Calculations on the (0 0 1) facet of dinickel boride (Ni$_{2}$B) (space group Pnma) (12.5 Å film) with MS1 yield an electronic DOS in a window of about ±0.2 eV centered on the Fermi energy of 0.599 states/eV per atom.
Calculations on a (111)-oriented slab of Cr$_{2}$Pt$_{6}$B (about 14 Å thick (on the ordered crystal's own axes), with V for the outermost Cr) with HSE06 yield an electronic DOS in a window of about ±0.2 eV centered on the Fermi energy of 0.288 states/eV per atom, a spin polarisation near the Fermi level of 6.74 % and a largest on-site spin moment of 3.622 μB.
Calculations on the (1 0 0) facet of Nb$_{2}$Fe (space group I4/mcm) (6.0 Å film) with r2SCAN yield an electronic DOS in a window of about ±0.2 eV centered on the Fermi energy of 0.753 states/eV per atom, a spin polarisation near the Fermi level of -15.40 % and a largest on-site spin moment of 2.690 μB.
With PBEsol, we obtain for the (0 0 1) facet of Au$_{6}$Ag$_{5}$Cu (space group Immm) (18.2 Å film) an electronic DOS in a window of about ±0.2 eV centered on the Fermi energy of 0.308 states/eV per atom.
Calculations on the (1 0 0) facet of Ti$_{2}$WB$_{2}$ (space group P4/mbm) (12.0 Å film) with TM yield an electronic DOS in a window of about ±0.2 eV centered on the Fermi energy of 0.560 states/eV per atom.
Calculations on a sheet of Hf2VS4Se2 (space group C2/m) (2 layers) with r2SCAN+D3(BJ) yield an electronic DOS in a window of about ±0.2 eV centered on the Fermi energy of 0.178 states/eV per atom, a spin polarisation near the Fermi level of 82.28 % and a largest on-site spin moment of 1.162 μB.
Calculations on the (1 0 0) facet of YTi$_{2}$Rh$_{2}$ (space group I4/mmm) (8.4 Å film) with r2SCAN+SOC yield an electronic DOS in a window of about ±0.2 eV centered on the Fermi energy of 1.279 states/eV per atom.
With r2SCAN+rVV10, we obtain for the (0 1 0) facet of La$_{3}$NiSi$_{3}$ (space group Imm2) (4.3 Å film) an electronic DOS in a window of about ±0.2 eV centered on the Fermi energy of 1.004 states/eV per atom.
With SG4, we obtain for the (11-20) facet of BaSr$_{2}$Mg$_{2}$In$_{2}$ (space group R-3m) (13.0 Å film) an electronic DOS in a window of about ±0.2 eV centered on the Fermi energy of 0.863 states/eV per atom.
With optB88-vdW, we obtain for the (100) surface of ScRuPtSn (space group I-4m2) (8.6 Å film) an electronic DOS in a window of about ±0.2 eV centered on the Fermi energy of 0.481 states/eV per atom.
With PBEsol, we obtain for the (1 1 0) facet of HfTiCoIn (space group P4mm) (4.2 Å film) an electronic DOS in a window of about ±0.2 eV centered on the Fermi energy of 0.833 states/eV per atom and a largest on-site spin moment of 0.000 μB.
With r2SCAN, we obtain for In$_{2}$CoNiSb$_{2}$ (space group R3m) an electronic DOS in a window of about ±0.2 eV centered on the Fermi energy of 0.301 states/eV per atom.
With HSE06, we obtain for the (010) surface of Mg2Y3Au3In (space group Amm2) (19.5 Å film) an electronic DOS in a window of about ±0.2 eV centered on the Fermi energy of 0.617 states/eV per atom.
With LDA, we obtain for the (1 0 0) facet of ZnGaSnSb$_{3}$ (space group Imm2) (8.8 Å film) an electronic DOS in a window of about ±0.2 eV centered on the Fermi energy of 0.250 states/eV per atom.
Calculations on the (1 0 0) facet of FeCo$_{8}$ (space group I4/mmm) (3.7 Å film) with PBEsol yield an electronic DOS in a window of about ±0.2 eV centered on the Fermi energy of 1.561 states/eV per atom, a spin polarisation near the Fermi level of -76.02 % and a largest on-site spin moment of 2.403 μB.
With PBEsol, we obtain for a (010)-oriented slab of In$_{5}$Ge (about 8 Å thick, with Sn for the outermost In) (remark: doubtful) an electronic DOS in a window of about ±0.2 eV centered on the Fermi energy of 0.538 states/eV per atom.
With HSE06, we obtain for the (10-10) facet of Co$_{2}$Ga$_{2}$Ge (space group P-3m1) (3.4 Å film) an electronic DOS in a window of about ±0.2 eV centered on the Fermi energy of 0.424 states/eV per atom.
With LDA, we obtain for the (0001) facet of Mg$_{3}$YZn$_{3}$ (space group P6$_{3}$/m) (6.8 Å film) an electronic DOS in a window of about ±0.2 eV centered on the Fermi energy of 0.633 states/eV per atom.
Calculations on the (11-20) surface of RhPd2In6 (space group P-3m1) (6.7 Å film) with HSE06 (remark: doubtful) yield an electronic DOS in a window of about ±0.2 eV centered on the Fermi energy of 0.407 states/eV per atom.
With OFR2, we obtain for the (1 1 0) facet of MgYNiCu (space group F-43m) (11.4 Å film) an electronic DOS in a window of about ±0.2 eV centered on the Fermi energy of 0.727 states/eV per atom.
Calculations on the (1 1 0) facet of PtAu (space group P4/nmm) (7.9 Å film) with PBEsol yield an electronic DOS in a window of about ±0.2 eV centered on the Fermi energy of 0.885 states/eV per atom.
Calculations on the (0 0 1) facet of Zr$_{2}$CoGe (space group P2$_{1}$/m) (6.9 Å film) with PBEsol yield an electronic DOS in a window of about ±0.2 eV centered on the Fermi energy of 0.984 states/eV per atom.
With r2SCAN, we obtain for NiCu3Al3 (space group R3m) an electronic DOS in a window of about ±0.2 eV centered on the Fermi energy of 0.320 states/eV per atom.
With PBEsol, we obtain for the (110) surface of W5Cr (space group C2/m) (8.9 Å film) an electronic DOS in a window of about ±0.2 eV centered on the Fermi energy of 0.812 states/eV per atom.
Calculations on the (010) surface of Y3GaSe2 (space group Immm) (5.7 Å film) with PBEsol yield an electronic DOS in a window of about ±0.2 eV centered on the Fermi energy of 0.426 states/eV per atom.
Calculations on the (110) surface of Sc2RuPd (space group P4/mmm) (6.8 Å film) with HSE06 yield an electronic DOS in a window of about ±0.2 eV centered on the Fermi energy of 0.470 states/eV per atom.
Calculations on the (1 0 1) facet of Hf$_{2}$WSi$_{2}$ (space group P4/mbm) (13.0 Å film) with HSE06 yield an electronic DOS in a window of about ±0.2 eV centered on the Fermi energy of 0.331 states/eV per atom.
With PBEsol, we obtain for Nb$_{5}$W$_{4}$Mo (space group P4/mmm) an electronic DOS in a window of about ±0.2 eV centered on the Fermi energy of 0.636 states/eV per atom.
Calculations on the (11-20) facet of SrAuBi (space group P-6m2) (11.9 Å film) with r2SCAN+D3(BJ)-ATM yield an electronic DOS in a window of about ±0.2 eV centered on the Fermi energy of 0.300 states/eV per atom.
With r2SCAN, we obtain for the (110) surface of TiTaMoAl (space group P4mm) (9.2 Å film) an electronic DOS in a window of about ±0.2 eV centered on the Fermi energy of 0.751 states/eV per atom.
Calculations on the (001) surface of CrIr2 (space group Cmcm) (10.6 Å film) with PBEsol yield an electronic DOS in a window of about ±0.2 eV centered on the Fermi energy of 1.059 states/eV per atom.
With TASK, we obtain for Ti$_{2}$VGe$_{6}$ (space group C222) an electronic DOS in a window of about ±0.2 eV centered on the Fermi energy of 0.348 states/eV per atom.